| compound | space group | case | theory | remark | result |
|---|---|---|---|---|---|
| cubic BaTiO3 | Pm-3m | +0.5% uniaxial strain along [110] | GLLB-SC | doubtful | directionally averaged hole effective mass (harmonic mean) 1.567 mₑ |
| tetragonal CaSn2ZnS4 | P4mm | under 2 GPa pressure | rVV10 | - | cell volume per atom 22.8 A^3/atom |
| monoclinic W2V2Ge3Si5 | Pm | - | PET-MAD-S 1.6 (machine-learned potential) | - | formation enthalpy -0.19 eV per atom |
| tetragonal AlGaAs2 | P-4m2 | biaxially strained by -1.6% in the (001) plane | DFT (PBEsol) | - | perpendicular strain ε⊥ along the (001) normal 1.519 % |